Calculated properties

r2SCAN meta-GGA run on monoclinic Rh4NiPtAl6 (space group C2/m) finished: Pt-site bond length averaged over the 14 nearest neighbours = 2.763 angstrom